crystal & symmetry & case & theory & remark & result \\
\hline
α-cristobalite SiO2(101) with 4.9 single silanols per nm² & - & band of the O-H stretch of weakly hydrogen-bonded OH bonded to Si (the higher in wavenumber of 2 such; 3 modes per cell) at the reacting site before the step O-H* + Hf(OiPr)4 → O-Hf(OiPr)3* + iPrOH, 1.6 nm² cell & r2SCAN+rVV10 & not checked against measurements & IR intensity per cell with the field normal to the surface 12 km/mol \\
monoclinic HfO$_{2}$ & P2$_{1}$/c, monoclinic & O–Zr complex ($\mathrm{O_{i}}$–$\mathrm{Zr_{Hf}}$), charge -1, spin 1/2, about C1 symmetry, nucleus: O with 2 Hf at 2.04 to 2.14 Å and 1 Zr at 2.06 Å, 2.52 Å from the atom with the most spin & r2SCAN on HSE06 geometries & this charge is never the stable one & e²qQ/h for ¹⁷O 0.80 MHz; site spin magnetisation (Voronoi-cell integration) 0.036 electrons \\
otherwise H-covered Si(110) & - & band of the Si-H stretch of SiH bonded to Ge and two Si (one mode per cell) beside the reacting site before the step B2H6(g) → BH3* + BH3(g) (at two bonded surface atoms (bare Ge and bare Ge)), 1.3 nm² cell & PBEsol & not checked against measurements & IR intensity per cell with the field normal to the surface 8.6 km/mol \\
4H-SiC & - & vanadium-for-Si substitution paired with a Cl-for-C substitution, 4H polytype, charge -1, spin 3/2, on the hexagonal site of C and the hexagonal site of Si, about Cs symmetry, nucleus: C with 3 Si at 1.83 to 1.84 Å and 1 V at 1.99 Å, 1.99 Å from the atom with the most spin, mean of 3 alike & HSE06 & - & carbon-13 contact hyperfine coupling -8.97 MHz; anisotropic ¹³C HFC A$_{aniso}$ (A∥ = A$_{iso}$ + 2A_aniso) -0.73 MHz; site spin magnetisation (Voronoi-cell integration) 0.001 electrons; PAW-sphere s spin population of the atom -0.005 electrons; atomic p spin population ρ$_{p}$ (PAW sphere) -0.025 electrons \\
clean Ir(111) surface & - & Si atom (bonded to 4 Br, and to Ir of the surface) of intact adsorbed SiBr4, adsorbed at an areal density of 0.98/nm² & RPBE ΔSCF on r2SCAN+rVV10 geometries & not checked against measurements; at best metastable, as a reacted form is lower & shift in Si 2p3/2 core ionisation energy (binding energy plus adsorbate-free surface work function) relative to silicon attached to 4 Br in SiBr$_{4}$ gas -2.92 eV \\
O interstitial in amorphous Ga-Zn-O (Ga:Zn = 1:2) & - & at a site where it rests at charge 0 as a peroxide ion, with O bonded to Ga at 1.97 Å, Zn at 2.29 Å, and O bonded to Zn at 2.05 Å, Ga at 2.11 Å, Zn at 2.21 Å & HSE06 (relaxed in HSE06) & a learned potential made the glass; not checked against measurements, and a related check on crystals missed; one site in one model & acceptor level (−/0) below E$_{c}$ 0.78 eV; double acceptor level (2−/−) below E$_{c}$ 1.46 eV; transition level (2−/0) above E$_{v}$ 1.70 eV; acceptor level (−/0) above E$_{v}$ 2.03 eV; double acceptor level (2−/−) above E$_{v}$ 1.36 eV \\
monoclinic ZrO$_{2}$ & - & Sr–C complex ($\mathrm{Sr_{Zr}}$–$\mathrm{C_{O}}$), charge -1, spin 1/2, on the O site with 3 Zr at a mean 2.09 Å, about C1 symmetry, nucleus: O with 4 Zr at 2.13 to 2.27 Å, 2.71 Å from the atom with the most spin & r2SCAN on HSE06 geometries & in a test radical the isotropic part was over 25% off the all-electron value & ¹⁷O A$_{iso}$ -6.53 MHz; A$_{dip}$(¹⁷O) (A∥ = A$_{iso}$ + 2A_dip) -2.03 MHz \\
NH$_{2}$/NH-terminated a-Si$_{3}$N$_{4}$ (4.3 NH$_{2}$ nm⁻², 4.3 NH nm⁻²) & - & etch step (*N)3Si(NH2) + HF(g) + H2O(g) → (*N)2SiF(NH2) + *NH + H2O(g) (HF breaking the Si-N back bond, with H2O as the proton's relay), Si center with Si-N distances of 1.72, 1.75, 1.77 and 1.77 Å before reaction, 1.77 Å bond cleaved, 1.16 nm² simulation cell & r2SCAN+rVV10 & this method missed its lab check on barriers; a higher saddle may lie on the way; a lower path may exist; its edge-sharing tetrahedra may be unusually reactive; one patch of a glass that a learned potential made; one site of one small amorphous model; the product has a lower form; the surface is metastable, as it has a lower form & transition-state energy relative to the adsorbed products 1.97 eV \\